Computed values

According to PBE0-D3(BJ)/SMD//B3LYP-D4, the aqueous cleavage of the Si-B bond of SiH2(OH)-BH3⁻ (a cluster model of boron-doped silicon) by HF2⁻ (extra explicit H2O: 3, etchant: 1 mol/L, pathway: direct, no adduct) (remark: this method missed its lab check; continuum solvation is poor at so high a charge) has a ΔG‡ at 25 °C (maximum rise in G from the reactants or any prior minimum) of 107.8 kJ mol⁻¹ and a log10 of the per-bond transition state theory rate in s⁻¹ at 25 °C in 1 M etchant of -6.1.
At the r²SCAN-D4/SMD//B3LYP-D4 level, the aqueous cleavage of the Si-Si bond of Si(OH)3-SiH3 (a cluster model of silicon) by HF (2 further explicit waters, etchant at 1 mol/L, associative path) (remark: this method missed its lab check) shows a ΔG‡ at 25 °C (maximum rise in G from the reactants or any prior minimum) of 77.2 kJ mol⁻¹ and a log10 of the per-bond transition state theory rate in s⁻¹ at 25 °C in 1 M etchant of -0.7.
At the ωB97M-V/SMD//B3LYP-D4 level, the aqueous cleavage of the Si-N bond of Si(NHSiH3)2(OH)-NHSiH3 (a cluster model of silicon nitride) by H3PO4 with H3O⁺ (3 further explicit waters, etchant at 1 mol/L, its parts already together, an alternative to the lowest path found, associative path) (remark: this method missed its lab check; ωB97M-V's Si-N barriers are far below those from measured etch rates) shows a ΔG‡ at 25 °C (maximum rise in G from the reactants or any prior minimum) of 40.1 kJ mol⁻¹.
According to ωB97M-V/C-PCM//B3LYP-D4, the Si–Si bond-breaking reaction between HF2⁻ and SiH2(OH)-Si(GeH3)3, a cluster model for SiGe, in water (associative pathway, 3 additional explicit waters, etchant concentration 1 mol/L) (remark: this method missed its lab check) has a ΔG‡ at 25 °C (maximum rise in G from the reactants or any prior minimum) of 57.6 kJ mol⁻¹ and a log10 of the per-bond transition state theory rate in s⁻¹ at 25 °C in 1 M etchant of 2.7.
At the PBE0-D3(BJ)/SMD//B3LYP-D4 level, the aqueous oxidation of the Si-As bond of SiH2(OH)-AsH2 (a cluster model of arsenic-doped silicon) by peracetic acid (3 additional explicit water molecules, 1 M etchant, stepwise oxidation) (remark: this method missed its lab check; B3LYP-D4 and ωB97M-V disagree, so the saddle may be misplaced) shows a ΔG‡ at 25 °C (maximum rise in G from the reactants or any prior minimum) of 73.3 kJ mol⁻¹ and a log10 of the per-bond transition state theory rate in s⁻¹ at 25 °C in 1 M etchant of 0.0.
At the ωB97M-V/SMD//B3LYP-D4 level, B–O hydrolysis assisted by H3PO4(aq) in borosilicate glass modeled as the B(OH)2–OSi(OH)3 cluster (with 3 extra explicit water molecules and 1 M etchant, via an associative route other than the lowest route identified) (remark: this method missed its lab check) shows a ΔG‡ at 25 °C (maximum rise in G from the reactants or any prior minimum) of 57.4 kJ mol⁻¹.
At the ωB97M-V/SMD//B3LYP-D4 level, F⁻-induced Si-O bond rupture with NH4⁺ present in the Si(OSiH3)F2-OSiH3 cluster model of SiO2 in aqueous media (1 M pre-complexed etchant, +3 explicit H2O, associative route) (remark: this method missed its lab check) shows a ΔG‡ at 25 °C (maximum rise in G from the reactants or any prior minimum) of 51.1 kJ mol⁻¹ and a common logarithm of the transition-state theory (TST) rate per bond per second with 1 molar pre-associated etchant at 25 °C of 3.8.
At the LC-ωPBE-D3(BJ)/SMD//B3LYP-D4 level, the aqueous cleavage of the Si-Ge bond of SiH3-GeH3 (a cluster model of SiGe) by water (3 further explicit waters, in pure water, an alternative to the lowest path found, associative path) (remark: this method missed its lab check; rough, as a constrained structure stands in for a saddle; ωB97M-V's barriers for Ge and SiGe are far above those from measured etch rates) shows a ΔG‡ at 25 °C (maximum rise in G from the reactants or any prior minimum) of 139.3 kJ mol⁻¹.